First-principles data

Task: estimate the r²SCAN+rVV10 result for wurtzite AlN with Be on 8.33% of the cation sites and O on 8.33% of the anion sites (stress-free, one quasi-random Al44Be4N44O4 cell, single domain) (remark: not checked against measurements).
Answer: stress-form piezoelectric constant (e33) 1.60 C m⁻², stress-form piezoelectric constant (e31) -0.38 C m⁻², stress-form piezoelectric constant (e15) -0.23 C m⁻² and e31,f -0.80 C m⁻²

Q: What does DFT (PBEsol) give for wurtzite-type AlN with zinc substituted on 16.7% and vanadium on 8.33% of the cation sites (cell and ions relaxed to zero stress, one Al36Zn8V4N48 SQS cell, single ferroelectric domain) (remark: not checked against measurements; the gap is narrow, which makes responses unsure)?
A: The stress-form piezoelectric constant (e33) is 1.48 C m⁻², the stress-form piezoelectric constant (e31) is -0.52 C m⁻², the stress-form piezoelectric constant (e15) is -0.25 C m⁻² and the e31,f is -1.04 C m⁻².

Task: estimate the r²SCAN+rVV10 result for polar Pca2₁ ZrO2 containing La on 6.25% of cation sites together with compensating O-site vacancies on 1.56% of O sites (Zr30La2O63 SQS (one configuration), (111) film, in-plane strain -2% biaxial, single domain, long axis labelled 1, polarization axis labelled 3 with its sense taken from the fluorite parent) (remark: not checked against measurements).
Answer: stress-form piezoelectric constant (e33) -2.04 C m⁻², stress-form piezoelectric constant (e31) -1.11 C m⁻², stress-form piezoelectric constant (e32) -2.21 C m⁻², stress-form piezoelectric constant (e15) -0.16 C m⁻² and stress-form piezoelectric constant (e24) 0.71 C m⁻²

Task: estimate the DFT (LDA) result for ferroelectric orthorhombic (Pca2_1) HfO2 with 3.12% uncompensated oxygen vacancies (per O site) (epitaxial (001) film, -2% in-plane biaxial strain, Hf32O62 supercell, single domain, 1 = long axis, 3 = direction of P with fluorite as reference) (remark: not checked against measurements).
Answer: stress-form piezoelectric constant (e33) -1.25 C m⁻², stress-form piezoelectric constant (e31) -0.74 C m⁻², stress-form piezoelectric constant (e32) -1.44 C m⁻², stress-form piezoelectric constant (e15) 0.03 C m⁻² and stress-form piezoelectric constant (e24) 0.87 C m⁻²

Q: What does hybrid DFT (HSE06) give for polar Pca2₁ Hf0.5Zr0.5O2 containing Bi on 18.8% of cation sites together with compensating O-site vacancies on 4.69% of O sites (at zero stress, single quasirandom Hf13Zr13Bi6O61 supercell without domain walls, tensor axes: 1 long axis, 3 along P (P = 0 in fluorite)) (remark: not checked against measurements)?
A: The stress-form piezoelectric constant (e33) is -0.34 C m⁻², the stress-form piezoelectric constant (e31) is -0.97 C m⁻², the stress-form piezoelectric constant (e32) is -1.55 C m⁻², the stress-form piezoelectric constant (e15) is -0.11 C m⁻² and the stress-form piezoelectric constant (e24) is 0.48 C m⁻².

Q: What does DFT (r2SCAN) give for Al,Sc-codoped polar orthorhombic (Pca2_1) ZrO2 with Al on 6.25% and Sc on 6.25% of the cation sites and compensating vacancies on 3.12% of the O sites (at zero stress, single quasirandom Zr28Al2Sc2O62 supercell without domain walls, tensor axes: 1 long axis, 3 along P (P = 0 in fluorite)) (remark: not checked against measurements; the polar phase is strongly distorted; a more distorted form of the stress-free polar phase is lower)?
A: The stress-form piezoelectric constant (e33) is -1.98 C m⁻², the stress-form piezoelectric constant (e31) is -0.73 C m⁻², the stress-form piezoelectric constant (e32) is -1.64 C m⁻², the stress-form piezoelectric constant (e15) is -0.03 C m⁻² and the stress-form piezoelectric constant (e24) is 0.88 C m⁻².

Q: What does DFT (PBEsol) give for polar Pca2₁ Hf0.5Zr0.5O2 containing Y on 6.25% of cation sites together with compensating O-site vacancies on 1.56% of O sites (Hf15Zr15Y2O63 SQS (one configuration), (111) film, in-plane strain 0% biaxial, single domain, long axis labelled 1, polarization axis labelled 3 with its sense taken from the fluorite parent) (remark: not checked against measurements)?
A: The stress-form piezoelectric constant (e33) is -1.25 C m⁻², the stress-form piezoelectric constant (e31) is -1.19 C m⁻², the stress-form piezoelectric constant (e32) is -1.44 C m⁻², the stress-form piezoelectric constant (e15) is -0.18 C m⁻² and the stress-form piezoelectric constant (e24) is 0.71 C m⁻².

Task: estimate the DFT (r2SCAN) result for w-AlN:Gd with Gd at 16.7% of cation sites ((0001) film, -1% biaxial strain, one Al40Gd8N48 SQS, single-domain) (remark: not checked against measurements).
Answer: stress-form piezoelectric constant (e33) 1.34 C m⁻², stress-form piezoelectric constant (e31) -0.70 C m⁻², stress-form piezoelectric constant (e15) -0.47 C m⁻² and e31,f -1.19 C m⁻²

Q: What does r²SCAN+rVV10 give for w-AlN:La with La at 33.3% of cation sites ((0001) film, -3% biaxial strain, one Al32La16N48 SQS, single-domain) (remark: not checked against measurements; functionals disagree widely)?
A: The stress-form piezoelectric constant (e33) is 0.32 C m⁻².

Task: estimate the hybrid DFT (HSE06) result for polar orthorhombic Hf0.5Zr0.5O2 (space group Pca2_1) with 6.25% of the cations replaced by Sc and 3.12% by W (at zero stress, single quasirandom Zr15Hf14Sc2WO64 supercell without domain walls, tensor axes: 1 long axis, 3 along P (P = 0 in fluorite)) (remark: not checked against measurements).
Answer: stress-form piezoelectric constant (e33) -1.48 C m⁻², stress-form piezoelectric constant (e31) -2.40 C m⁻², stress-form piezoelectric constant (e32) -1.72 C m⁻², stress-form piezoelectric constant (e15) -0.40 C m⁻² and stress-form piezoelectric constant (e24) 0.55 C m⁻²

Q: What does r²SCAN+rVV10 give for polar Pca2₁ Hf0.5Zr0.5O2 containing Mn on 6.25% of cation sites together with compensating O-site vacancies on 3.12% of O sites (at zero stress, single quasirandom Hf15Zr15Mn2O62 supercell without domain walls, tensor axes: 1 long axis, 3 along P (P = 0 in fluorite)) (remark: not checked against measurements)?
A: The stress-form piezoelectric constant (e33) is -1.19 C m⁻², the stress-form piezoelectric constant (e31) is -1.21 C m⁻², the stress-form piezoelectric constant (e32) is -1.52 C m⁻², the stress-form piezoelectric constant (e15) is -0.16 C m⁻² and the stress-form piezoelectric constant (e24) is 0.60 C m⁻².

Q: What does hybrid DFT (HSE06) give for wurtzite-type Al0.75Sc0.25N containing Zr at 12.5% of cation sites and charge-balancing cation vacancies at 4.17% of cation sites (cell and ions relaxed to zero stress, one Al28Sc12Zr6N48 SQS cell, single ferroelectric domain) (remark: not checked against measurements)?
A: The stress-form piezoelectric constant (e33) is 3.00 C m⁻², the stress-form piezoelectric constant (e31) is -0.61 C m⁻², the stress-form piezoelectric constant (e15) is -0.16 C m⁻² and the e31,f is -2.53 C m⁻².

Q: What does DFT (r2SCAN) give for wurtzite AlN with Mg on 16.7% of the cation sites and Ti on 16.7% of the cation sites ((0001) film at 0% biaxial strain, one quasi-random Al32Mg8Ti8N48 cell, single domain) (remark: not checked against measurements)?
A: The stress-form piezoelectric constant (e33) is 1.82 C m⁻², the stress-form piezoelectric constant (e31) is -0.56 C m⁻², the stress-form piezoelectric constant (e15) is -0.21 C m⁻² and the e31,f is -1.39 C m⁻².

Q: What does r²SCAN+rVV10 give for polar Pca2₁ HfO2 containing La on 6.25% of cation sites together with compensating O-site vacancies on 1.56% of O sites (Hf30La2O63 SQS (one configuration), (111) film, in-plane strain -1% biaxial, single domain, long axis labelled 1, polarization axis labelled 3 with its sense taken from the fluorite parent) (remark: not checked against measurements)?
A: The stress-form piezoelectric constant (e33) is -1.55 C m⁻², the stress-form piezoelectric constant (e31) is -1.38 C m⁻², the stress-form piezoelectric constant (e32) is -1.52 C m⁻², the stress-form piezoelectric constant (e15) is -0.28 C m⁻² and the stress-form piezoelectric constant (e24) is 0.60 C m⁻².

Task: estimate the r²SCAN+rVV10 result for polar orthorhombic (Pca21) Hf0.5Zr0.5O2 with Sc on 12.5% of the cation sites and compensating vacancies on 3.12% of the O sites ((111) film at -2% biaxial strain, one quasi-random Hf14Zr14Sc4O62 cell, single domain, axis 1 the long one and 3 along the polarization as counted from fluorite) (remark: not checked against measurements; the polar phase is strongly distorted; functionals disagree widely).
Answer: stress-form piezoelectric constant (e33) -0.36 C m⁻²

Q: What does r²SCAN+rVV10 give for Hf0.5Zr0.5O2:Si (Pca2₁, Si on 6.25% of cation sites) (Hf15Zr15Si2O64 SQS (one configuration), (111) film, in-plane strain 0% biaxial, single domain, long axis labelled 1, polarization axis labelled 3 with its sense taken from the fluorite parent) (remark: not checked against measurements)?
A: The stress-form piezoelectric constant (e33) is -1.67 C m⁻², the stress-form piezoelectric constant (e31) is -1.89 C m⁻², the stress-form piezoelectric constant (e32) is -1.47 C m⁻², the stress-form piezoelectric constant (e15) is -0.39 C m⁻² and the stress-form piezoelectric constant (e24) is 0.77 C m⁻².

Q: What does DFT (LDA) give for polar Pca2₁ Hf0.5Zr0.5O2 containing Ba on 6.25% of cation sites together with compensating O-site vacancies on 3.12% of O sites (Hf15Zr15Ba2O62 SQS (one configuration), (111) film, in-plane strain -2% biaxial, single domain, long axis labelled 1, polarization axis labelled 3 with its sense taken from the fluorite parent) (remark: not checked against measurements)?
A: The stress-form piezoelectric constant (e33) is -2.71 C m⁻², the stress-form piezoelectric constant (e31) is -1.20 C m⁻², the stress-form piezoelectric constant (e32) is -2.39 C m⁻², the stress-form piezoelectric constant (e15) is -0.22 C m⁻² and the stress-form piezoelectric constant (e24) is 0.55 C m⁻².

Q: What does DFT (r2SCAN) give for Sc,H-codoped polar orthorhombic HfO2 (Pca2₁) with Sc on 3.12% of cation sites and H on 1.56% of anion sites (at zero stress, single quasirandom Hf31ScO63H supercell without domain walls, tensor axes: 1 long axis, 3 along P (P = 0 in fluorite)) (remark: not checked against measurements)?
A: The stress-form piezoelectric constant (e33) is -1.20 C m⁻², the stress-form piezoelectric constant (e31) is -1.75 C m⁻², the stress-form piezoelectric constant (e32) is -1.42 C m⁻², the stress-form piezoelectric constant (e15) is -0.29 C m⁻² and the stress-form piezoelectric constant (e24) is 0.59 C m⁻².

Task: estimate the r²SCAN+rVV10 result for w-GaN:Lu with Lu at 16.7% of cation sites ((0001) film, +3% biaxial strain, one Ga40Lu8N48 SQS, single-domain) (remark: not checked against measurements).
Answer: stress-form piezoelectric constant (e33) 1.92 C m⁻², stress-form piezoelectric constant (e31) -0.33 C m⁻², stress-form piezoelectric constant (e15) -0.13 C m⁻² and e31,f -1.13 C m⁻²

Q: What does hybrid DFT (HSE06) give for polar Pca2₁ HfO2 containing La on 6.25% of cation sites together with compensating O-site vacancies on 1.56% of O sites (at zero stress, single quasirandom Hf30La2O63 supercell without domain walls, tensor axes: 1 long axis, 3 along P (P = 0 in fluorite)) (remark: not checked against measurements)?
A: The stress-form piezoelectric constant (e33) is -1.37 C m⁻², the stress-form piezoelectric constant (e31) is -1.96 C m⁻², the stress-form piezoelectric constant (e32) is -1.50 C m⁻², the stress-form piezoelectric constant (e15) is -0.42 C m⁻² and the stress-form piezoelectric constant (e24) is 0.46 C m⁻².

Task: estimate the DFT (PBEsol) result for polar Pca2₁ ZrO2 containing Al on 6.25% of cation sites together with compensating O-site vacancies on 1.56% of O sites (at zero stress, single quasirandom Zr30Al2O63 supercell without domain walls, tensor axes: 1 long axis, 3 along P (P = 0 in fluorite)) (remark: not checked against measurements; functionals disagree widely).
Answer: stress-form piezoelectric constant (e33) -1.49 C m⁻²

Q: What does DFT (PBEsol) give for w-Al0.75Sc0.25N:La with La at 16.7% of cation sites ((0001) film, 0% biaxial strain, one Al28Sc12La8N48 SQS, single-domain) (remark: not checked against measurements)?
A: The stress-form piezoelectric constant (e33) is 2.16 C m⁻², the stress-form piezoelectric constant (e31) is -0.71 C m⁻², the stress-form piezoelectric constant (e15) is -0.57 C m⁻² and the e31,f is -1.97 C m⁻².

Task: estimate the DFT (LDA) result for w-GaN:Gd with Gd at 25% of cation sites (cell and ions relaxed to zero stress, one Ga36Gd12N48 SQS cell, single ferroelectric domain) (remark: not checked against measurements).
Answer: stress-form piezoelectric constant (e33) 1.53 C m⁻², stress-form piezoelectric constant (e31) -0.65 C m⁻², stress-form piezoelectric constant (e15) -0.36 C m⁻² and e31,f -1.36 C m⁻²

Q: What does DFT (LDA) give for polar Pca2₁ HfO2 containing Y on 6.25% of cation sites together with compensating O-site vacancies on 1.56% of O sites (Hf30Y2O63 SQS (one configuration), (111) film, in-plane strain +2% biaxial, single domain, long axis labelled 1, polarization axis labelled 3 with its sense taken from the fluorite parent) (remark: not checked against measurements)?
A: The stress-form piezoelectric constant (e33) is -1.24 C m⁻², the stress-form piezoelectric constant (e31) is -1.58 C m⁻², the stress-form piezoelectric constant (e32) is -1.44 C m⁻², the stress-form piezoelectric constant (e15) is -0.21 C m⁻² and the stress-form piezoelectric constant (e24) is 0.74 C m⁻².

Task: estimate the DFT (r2SCAN) result for polar Pca2₁ HfO2 containing Gd on 6.25% of cation sites together with compensating O-site vacancies on 1.56% of O sites (Hf30Gd2O63 SQS (one configuration), (001) film, in-plane strain -3% biaxial, single domain, long axis labelled 1, polarization axis labelled 3 with its sense taken from the fluorite parent) (remark: not checked against measurements; functionals disagree widely).
Answer: stress-form piezoelectric constant (e33) -0.49 C m⁻²

Q: What does DFT (r2SCAN) give for ferroelectric orthorhombic (Pca2_1) Hf0.5Zr0.5O2 with 3.12% uncompensated oxygen vacancies (per O site) (at zero stress, single quasirandom Hf16Zr16O62 supercell without domain walls, tensor axes: 1 long axis, 3 along P (P = 0 in fluorite)) (remark: not checked against measurements)?
A: The stress-form piezoelectric constant (e33) is -1.66 C m⁻², the stress-form piezoelectric constant (e31) is -1.62 C m⁻², the stress-form piezoelectric constant (e32) is -1.58 C m⁻², the stress-form piezoelectric constant (e15) is -0.25 C m⁻² and the stress-form piezoelectric constant (e24) is 0.67 C m⁻².

Task: estimate the DFT (PBEsol) result for HfO2:Ce (Pca2₁, Ce on 12.5% of cation sites) (Hf28Ce4O64 SQS (one configuration), (001) film, in-plane strain 0% biaxial, single domain, long axis labelled 1, polarization axis labelled 3 with its sense taken from the fluorite parent) (remark: not checked against measurements).
Answer: stress-form piezoelectric constant (e33) -1.45 C m⁻², stress-form piezoelectric constant (e31) -1.40 C m⁻², stress-form piezoelectric constant (e32) -1.30 C m⁻², stress-form piezoelectric constant (e15) -0.15 C m⁻² and stress-form piezoelectric constant (e24) 0.68 C m⁻²

Q: What does DFT (PBEsol) give for polar orthorhombic ZrO2 (space group Pca2_1) with 3.12% of the cations replaced by In and 3.12% by Nb (at zero stress, single quasirandom Zr30InNbO64 supercell without domain walls, tensor axes: 1 long axis, 3 along P (P = 0 in fluorite)) (remark: not checked against measurements)?
A: The stress-form piezoelectric constant (e33) is -1.58 C m⁻², the stress-form piezoelectric constant (e31) is -1.80 C m⁻², the stress-form piezoelectric constant (e32) is -1.83 C m⁻², the stress-form piezoelectric constant (e15) is -0.28 C m⁻² and the stress-form piezoelectric constant (e24) is 0.78 C m⁻².

Q: What does DFT (r2SCAN) give for wurtzite Al0.75Sc0.25N with substitutional Ca (2.08% of cations) and substitutional O (2.08% of anions) (cell and ions relaxed to zero stress, one Al35Sc12CaN47O SQS cell, single ferroelectric domain) (remark: not checked against measurements)?
A: The stress-form piezoelectric constant (e33) is 2.23 C m⁻², the stress-form piezoelectric constant (e31) is -0.70 C m⁻², the stress-form piezoelectric constant (e15) is -0.28 C m⁻² and the e31,f is -1.86 C m⁻².

Task: estimate the DFT (LDA) result for w-AlN:Fe with Fe at 4.17% of cation sites (cell and ions relaxed to zero stress, one Al46Fe2N48 SQS cell, single ferroelectric domain) (remark: not checked against measurements).
Answer: stress-form piezoelectric constant (e33) 1.61 C m⁻², stress-form piezoelectric constant (e31) -0.65 C m⁻², stress-form piezoelectric constant (e15) -0.34 C m⁻² and e31,f -1.16 C m⁻²

Task: estimate the DFT (r2SCAN) result for polar Pca2₁ HfO2 containing Ba on 6.25% of cation sites together with compensating O-site vacancies on 3.12% of O sites (Hf30Ba2O62 SQS (one configuration), (001) film, in-plane strain 0% biaxial, single domain, long axis labelled 1, polarization axis labelled 3 with its sense taken from the fluorite parent) (remark: not checked against measurements).
Answer: stress-form piezoelectric constant (e33) -1.36 C m⁻², stress-form piezoelectric constant (e31) -1.88 C m⁻², stress-form piezoelectric constant (e32) -1.83 C m⁻², stress-form piezoelectric constant (e15) -0.44 C m⁻² and stress-form piezoelectric constant (e24) 0.41 C m⁻²

Q: What does r²SCAN+rVV10 give for w-AlN:Sb with Sb at 4.17% of cation sites (cell and ions relaxed to zero stress, one Al46Sb2N48 SQS cell, single ferroelectric domain) (remark: not checked against measurements)?
A: The stress-form piezoelectric constant (e33) is 1.07 C m⁻², the stress-form piezoelectric constant (e31) is -0.49 C m⁻², the stress-form piezoelectric constant (e15) is -0.18 C m⁻² and the e31,f is -0.80 C m⁻².